Computed values

fluorinated monoclinic HfO2(-111) with a surface F density of 18.3 × 10¹⁴ cm⁻², C atom (bonded to N and 3 C; one of 2 alike) of intact adsorbed SiH2(NHtBu)2, θ = 0.76 nm⁻²
functional: PBEsol ΔSCF on r2SCAN+rVV10 geometries
remark: its lab check passed, but had no case like this; the surface is metastable, as it has a lower form; a bond of the surface opens
core-level C 1s binding energy (from the vacuum level of the adsorbate-free surface, calibrated to one measured line): 291.50 eV

α-cristobalite SiO2(101) bearing 4.9 Si-H bonds per nm², C atom (in C5H9O2; bonded to H, O and 2 C) of reacted acetylacetone (enol) (turned into C5H9O2 (with H from the slab, on Si)), θ = 0.61 nm⁻²
functional: PBEsol ΔSCF on r2SCAN+rVV10 geometries
remark: its lab check passed, but had no case like this; other products may be lower
core-level C 1s binding energy (from the vacuum level of the adsorbate-free surface, calibrated to one measured line): 291.95 eV